First-principles data

Calculations on MgNbVO6 (P42nm) with r2SCAN yield a refractive indices for light polarised (across c) of 2.675 and a refractive indices for light polarised (along c) of 2.686. Experimentally, CaZnSiO4·H2O (Cc) has a refractive index of 1.667 (clinohedrite, at 589 nm, single value for biaxial crystal). Calculations on monoclinic CaZnSiO4·H2O (Cc) with r2SCAN yield a refractive indices for light polarised (at θ = 86° from z and φ = 0° from x) of 1.687, a refractive indices for light polarised (at θ = 4° from z and φ = 180° from x) of 1.691 and a refractive indices for light polarised (along b) of 1.692. With r2SCAN, we obtain for BaCaMgSbAs (Cmc21) a refractive indices for light polarised (along a) of 2.938, a refractive indices for light polarised (along b) of 2.944 and a refractive indices for light polarised (along c) of 2.874. Calculations on SrAg2SiSe3S (P1) with r2SCAN and r2SCAN+rVV10 yield a refractive indices for light polarised (at θ = 53° from z and φ = 146° from x) of 2.416, a refractive indices for light polarised (at θ = 37° from z and φ = −29° from x) of 2.589 and a refractive indices for light polarised (at θ = 88° from z and φ = −122° from x) of 2.678. With r2SCAN, we obtain for orthorhombic GaVO4 (Pnc2) a refractive indices for light polarised (along a) of 2.524, a refractive indices for light polarised (along b) of 2.620 and a refractive indices for light polarised (along c) of 2.335. Calculations on orthorhombic BeGeAsP (I2_12_12_1) with r2SCAN yield a refractive indices for light polarised (along a) of 3.222, a refractive indices for light polarised (along b) of 3.218 and a refractive indices for light polarised (along c) of 3.204. Calculations on Ca2ZrF8 (I-42m) with r2SCAN yield a refractive indices for light polarised (across c) of 1.505 and a refractive indices for light polarised (along c) of 1.516. Calculations on Cu2B2Se3S (C2) with r2SCAN yield a refractive indices for light polarised (at θ = 78° from z and φ = 180° from x) of 2.882, a refractive indices for light polarised (along b) of 2.959 and a refractive indices for light polarised (at θ = 12° from z and φ = 0° from x) of 2.959. With r2SCAN and r2SCAN+rVV10, we obtain for Ag2GeSe2S (Cmc21) a refractive indices for light polarised (along a) of 2.876, a refractive indices for light polarised (along b) of 2.878 and a refractive indices for light polarised (along c) of 3.032. Calculations on orthorhombic PrBS3 (Pna2_1) with r2SCAN yield a refractive indices for light polarised (along a) of 2.390, a refractive indices for light polarised (along b) of 2.510 and a refractive indices for light polarised (along c) of 2.498. With r2SCAN and r2SCAN+rVV10, we obtain for defect chalcopyrite HgGa2Se4 a refractive indices for light polarised (across c) of 2.777 and a refractive indices for light polarised (along c) of 2.716. Calculations on orthorhombic Ba2YAlS5 (Cmc2_1) with r2SCAN yield a refractive indices for light polarised (along a) of 2.247, a refractive indices for light polarised (along b) of 2.190 and a refractive indices for light polarised (along c) of 2.170. Calculations on trigonal WMoSeS3 (P3m1) with r2SCAN yield a refractive indices for light polarised (across c) of 3.797 and a refractive indices for light polarised (along c) of 2.416. With r2SCAN and r2SCAN+rVV10, we obtain for NaInBr4 (P212121) a refractive indices for light polarised (along a) of 1.812, a refractive indices for light polarised (along b) of 1.805 and a refractive indices for light polarised (along c) of 1.787. With r2SCAN and r2SCAN+rVV10, we obtain for rhombohedral SrCaTeSe (R3m) a refractive indices for light polarised (across c) of 2.317 and a refractive indices for light polarised (along c) of 2.306. With r2SCAN and r2SCAN+rVV10, we obtain for orthorhombic InAlS3 (Cmc2_1) a refractive indices for light polarised (along a) of 2.468, a refractive indices for light polarised (along b) of 2.226 and a refractive indices for light polarised (along c) of 2.633. Calculations on tetragonal Al2TeS2 (I4_1md) with r2SCAN and r2SCAN+rVV10 yield a refractive indices for light polarised (across c) of 2.298 and a refractive indices for light polarised (along c) of 2.247. With r2SCAN, we obtain for tetragonal YIn(AsO4)2 (I-4m2) a refractive indices for light polarised (across c) of 1.837 and a refractive indices for light polarised (along c) of 1.964. Calculations on SnTa(PO4)3 (R3c) with r2SCAN yield a refractive indices for light polarised (across c) of 1.696 and a refractive indices for light polarised (along c) of 1.674. With r2SCAN and r2SCAN+rVV10, we obtain for monoclinic Mg2CdSe3 (Cc) a refractive indices for light polarised (along b) of 2.194, a refractive indices for light polarised (at θ = 83° from z and φ = 180° from x) of 2.196 and a refractive indices for light polarised (at θ = 7° from z and φ = 0° from x) of 2.200. With r2SCAN, we obtain for monoclinic AgHgVO4 (C2) a refractive indices for light polarised (at θ = 68° from z and φ = 180° from x) of 2.202, a refractive indices for light polarised (along b) of 2.203 and a refractive indices for light polarised (at θ = 22° from z and φ = 0° from x) of 2.332. Experiment gives CrO3 (Ama2) a refractive index of 1.874 (film, at 564 nm) and a refractive index of 1.722 (film, at 248 nm). With r2SCAN, we obtain for CrO3 (Ama2) a refractive indices for light polarised (along a) of 2.277, a refractive indices for light polarised (along b) of 1.897 and a refractive indices for light polarised (along c) of 1.826. With r2SCAN, we obtain for orthorhombic Sn2SeS (Pmn2_1) a refractive indices for light polarised (along a) of 3.855, a refractive indices for light polarised (along b) of 3.680 and a refractive indices for light polarised (along c) of 3.590. With r2SCAN, we obtain for monoclinic CaZrGe2O7 (C2) a refractive indices for light polarised (at θ = 28° from z and φ = 180° from x) of 1.833, a refractive indices for light polarised (along b) of 1.849 and a refractive indices for light polarised (at θ = 62° from z and φ = 0° from x) of 1.866. Calculations on tetragonal BaLa2Se4 (I-42d) with r2SCAN and r2SCAN+rVV10 yield a refractive indices for light polarised (across c) of 2.742 and a refractive indices for light polarised (along c) of 2.702. With r2SCAN, we obtain for orthorhombic Ba3Pb2(BO3)3Cl (C222_1) a refractive indices for light polarised (along a) of 1.897, a refractive indices for light polarised (along b) of 1.891 and a refractive indices for light polarised (along c) of 1.876. In the lab, BaCO3 (Pnma) shows a refractive index of 1.6 (pigment). Calculations on rhombohedral BaCO3 (R3m) with r2SCAN yield a refractive indices for light polarised (across c) of 1.727 and a refractive indices for light polarised (along c) of 1.540. Calculations on monoclinic Cu2ZnSiTe2Se2 (C2) with r2SCAN yield a refractive indices for light polarised (along c) of 3.068, a refractive indices for light polarised (along b) of 3.088 and a refractive indices for light polarised (at θ = 65° from z and φ = 0° from x) of 3.215. Calculations on FeGe4P4 (P1) with r2SCAN yield a refractive indices for light polarised (at θ = 44° from z and φ = −34° from x) of 3.952, a refractive indices for light polarised (at θ = 79° from z and φ = 68° from x) of 4.045 and a refractive indices for light polarised (at θ = 48° from z and φ = 167° from x) of 4.188. Calculations on triclinic ZnInGaTe3S (P1) with r2SCAN yield a refractive indices for light polarised (at θ = 46° from z and φ = 136° from x) of 2.781, a refractive indices for light polarised (at θ = 81° from z and φ = 37° from x) of 2.823 and a refractive indices for light polarised (at θ = 46° from z and φ = −62° from x) of 2.898. Calculations on monoclinic GeAsP (C2) with r2SCAN and r2SCAN+rVV10 yield a refractive indices for light polarised (at θ = 88° from z and φ = 0° from x) of 2.834, a refractive indices for light polarised (along b) of 3.012 and a refractive indices for light polarised (at θ = 2° from z and φ = 180° from x) of 3.059. With r2SCAN, we obtain for Mo3Se4S2 (P3m1) a refractive indices for light polarised (across c) of 3.897 and a refractive indices for light polarised (along c) of 2.366.